Calculated properties

Q: What does r²SCAN give for hexagonal Sc6RuGa2 (P-62m, #189)?
A: The gallium 4p occupation number per atom is 2.8 and the occupied Ga 4p band centre relative to E_F is -1.79 eV.

Q: What does r2SCAN+rVV10 give for NH4PO2N2H4 (P21/c)?
A: The phosphorus 3p occupation number per atom is 1.2, the centroid of the occupied P 3p PDOS (E_VBM = 0) is -5.39 eV, the oxygen 2p occupation number per atom is 5.0, the centroid of the occupied O 2p PDOS (E_VBM = 0) is -2.40 eV, the nitrogen 2p occupation number per atom is 4.4 and the centroid of the occupied N 2p PDOS (E_VBM = 0) is -4.97 eV.